First-principles data

[r2SCAN+rVV10] Li2Sr3CuAs3 (space group Cmcm): magnetic moment = 0.00 μB per atom
[DFT (PBEsol)] Ni2PtGa3 (space group Cmmm): bulk modulus B0 = 152 GPa
[hybrid DFT (HSE06)] Sr2Si3O8 (space group P21, No. 4): theoretical Eg^dir = 6.21 eV, theoretical E_gap with SO coupling = 6.21 eV, ρ_calc = 3.41 g/cm3, E_compound − E_competing phases = 24 meV per atom
[r2SCAN+rVV10] Sc4RuBr6 (scandium ruthenium bromide) (space group Pbam, No. 55), (210) surface (remark: may be polar): surface energy γ = 0.22 J m-2
[DFT (r2SCAN)] MoCoP (molybdenum cobalt phosphide) (space group P-62m, No. 189): mean atomic volume = 12.0 A^3/atom
[r2SCAN+rVV10] Rb2Hf3Te7 (rubidium hafnium telluride) (space group P63/m, No. 176), (0001) surface (remark: may be polar): surface energy γ = 0.56 J m-2
[DFT (r2SCAN)] NbCoSi (niobium cobalt silicide) (space group F-43m, No. 216): theoretical Eg^dir = 1.47 eV
[DFT (r2SCAN)] La2GaSe (lanthanum gallium selenide) (space group Cmcm, No. 63): mean atomic volume = 28.7 A^3/atom
[BEEF-vdW] NbGaGe (niobium gallium germanide) (space group Cmcm, No. 63): ρ_calc = 7.79 g/cm3, E_compound − E_competing phases = 23 meV per atom, DOS at the Fermi level = 0.29 per eV per atom
[r2SCAN+rVV10] K2NiF4-type calcium orthogermanate: theoretical band gap Eg = 4.09 eV
[r2SCAN+rVV10] GaGeSb (space group P-3m1): average vacancy-set energy = 2.12 eV
[r2SCAN+rVV10] NiCo2Ta3Te6 (nickel cobalt tantalum telluride) (space group P31m, No. 157): shear modulus μ = 24 GPa, modulus of elasticity = 62 GPa
[DFT (r2SCAN)] La3CuSiTe7(10-12) (space group P63, No. 173) (remark: perhaps lowered by a distortion): surface energy γ = 0.48 J m-2
[r2SCAN+rVV10] MnIn16GeAs6Se36 (space group P1, No. 1) (remark: the magnetic order is undecided): magnetic moment = 0.08 μB per atom
[DFT (r2SCAN)] Lu2SCl4 (space group C2/c, No. 15): shear modulus μ = 7 GPa, modulus of elasticity = 19 GPa
[DFT (r2SCAN)] Ta7Fe6 intermetallic (space group R-3m, No. 166): mean atomic volume = 14.8 A^3/atom
[r2SCAN+rVV10] magnesium fluoride (space group P2/m, No. 10): magnetic moment = 0.00 μB per atom
[DFT (r2SCAN)] YNi3 intermetallic (space group P3m1, No. 156), V_Ni^{0}: total magnetic moment change ΔM upon vacancy formation = -1.11 Bohr magnetons
[DFT (r2SCAN)] scandium monoselenide(10-10) (space group P63/mmc, No. 194): ΔE_H* (r2SCAN) = -1.07 eV, energy of adsorption of NH2 (r²SCAN meta-GGA) = -2.10 eV, r2SCAN adsorption energy of H relative to that of NH2 = 1.03 eV
[hybrid DFT (HSE06)] Ca7BeNb8F48 (calcium beryllium niobium fluoride) (space group P1, No. 1) (remark: the magnetic order is undecided): magnetic moment = 0.06 μB per atom
[DFT (r2SCAN)] Ca2CrN3 (calcium chromium nitride) (space group P-1, No. 2), (110) surface (remark: on (110), with the saddle 0.78 eV below the gas): r²SCAN barrier height Eb for dissociative chemisorption of gaseous NH3 = 0.00 eV
[band alignment in G0W0 (on r2SCAN's bands)] CsKBa4O5 (cesium potassium barium oxide) (space group P2/m, No. 10), (001) surface: G₀W₀ ionisation potential (IP) = 2.41 eV, electron affinity χ of the lowest-energy surface from G_0W_0 = -0.24 eV
[hybrid DFT (HSE06)] K2SrO2 (space group Pbcn): theoretical band gap Eg = 3.14 eV
[r2SCAN+rVV10] copper indium diselenide (space group Pna21, No. 33): mean surface energy of the equilibrium morphology = 0.57 J m-2, dominant facet family's share of the equilibrium crystal shape (ECS) area = 28 %, flatness of the equilibrium crystal shape = 1.15, particle elongation (Gibbs–Wulff construction) = 1.19, ECS sphericity = 0.93, formation energy ΔEf for a 5 nm crystallite = -0.419 eV/atom
[r2SCAN+rVV10] Sr8SiBi2Te3 (space group C2, No. 5): mean atomic volume = 35.1 A^3/atom
[DFT (r2SCAN)] TaW4Sb (tantalum tungsten antimonide) (space group I4/mmm, No. 139): magnetic moment = 0.00 μB per atom
[r2SCAN+rVV10] CaCo2O4 (space group P2/m), (10-1) surface, no spin (remark: may be polar): surface energy γ = 1.83 J m-2
[BEEF-vdW] potassium metaphosphate (space group P213, No. 198): formation energy from the elements = -2.26 eV/atom; vs lab value: KPO3 (monoclinic, P21/c): formation enthalpy = -1246 kJ/mol, or -2.583 eV/atom
[DFT (PBEsol)] Ga5Al3TiO14 (gallium aluminum titanium oxide) (space group P1, No. 1): mean atomic volume = 9.4 A^3/atom
[PBEsol, with faces that a learned potential relaxed and DFT didn't] Li3Cu (space group Fm-3m), face: (1 0 0): formation energy of a 5 nm nanoparticle from MLIP-relaxed slabs (no DFT relaxation) = 0.129 eV/atom
[DFT (r2SCAN)] neodymium oxytelluride (space group I4/mmm, No. 139) (remark: 4f moments left out): magnetic moment = 0.00 μB per atom
[HSE06+D3] gold monoiodide (space group Cmcm, No. 63): magnetic moment = 0.00 μB per atom